Calculated properties

Crystal; Case; Method; Remark; Result
a-SiO2 with an OH site density of 4.1 sites/nm²; "reaction O-H* + MoO2Cl2 → O-MoO2Cl* + HCl at a full inhibitor layer of benzotriazole (bound by benzotriazole + OH* → C6H4N3* + H2O; 2.1 per nm²), cell footprint 1.45 nm²"; ωB97M-V//r²SCAN+rVV10; "not checked against measurements; one patch of a glass that a learned potential made; the slab has a lower form"; "TS energy relative to separated reactants 0.34 eV; activation energy E_a referenced to the adsorbed state 1.38 eV; energy of the adsorbed products relative to the separated reactants -0.21 eV; ΔE, separated reactants → separated products 0.21 eV"
bare Ru(0001); "reaction Hf(NMe2)4 → Hf(NMe2)3* + NMe2* (Hf(NMe2)4 = tetrakis(dimethylamido)hafnium) at a full inhibitor layer of C6H6 (bound by C6H6 → C6H6*; 2.5 per nm²), less one molecule per cell,, 1.57 nm² cell"; r²SCAN+rVV10; "not checked against measurements; the inhibitors move aside, over an unknown barrier"; "TS energy relative to separated reactants -0.65 eV; activation energy E_a referenced to the adsorbed state 0.43 eV; shift of the transition-state energy by the inhibitor, inhibited less uninhibited surface, each at its best site 2.54 eV; energy of the adsorbed products relative to the separated reactants -1.12 eV"
a-Si3N4 slab terminated by NH2 (4.3 nm⁻²) and NH (4.3 nm⁻²); "reaction N-H* + Hf(MeCp)2Me2 → N-Hf(MeCp)2Me* + CH4 (Hf(MeCp)2Me2 = dimethylbis(methylcyclopentadienyl)hafnium) at a full inhibitor layer of acetic acid (bound by AcOH + NH2* → C2H3O2* + NH3; 4.3 per nm²), cell footprint 1.16 nm²"; ωB97M-V//r²SCAN+rVV10; "not checked against measurements; its edge-sharing tetrahedra may be unusually reactive; one patch of a glass that a learned potential made; the slab has a lower form"; "TS energy relative to separated reactants 1.54 eV; activation energy E_a referenced to the adsorbed state 2.62 eV; shift of the transition-state energy by the inhibitor, inhibited less uninhibited surface, each at its best site 1.35 eV"
bare W(110); "reaction [C2H6N]* + HfCp2Me2 → Me* + [C2H6N]Hf(C5H5)2Me (HfCp2Me2 = bis(cyclopentadienyl)dimethylhafnium) at a full inhibitor layer of bis(dimethylamino)dimethylsilane (bound by SiMe2(NMe2)2 → SiC4H12N* + C2H6N*; 1.3 per nm²), 1.48 nm² cell"; optB88-vdW//r²SCAN+rVV10; not checked against measurements; "TS energy relative to separated reactants 1.34 eV; activation energy E_a referenced to the adsorbed state 2.22 eV; energy of the adsorbed products relative to the separated reactants -0.62 eV; ΔE, separated reactants → separated products 0.37 eV"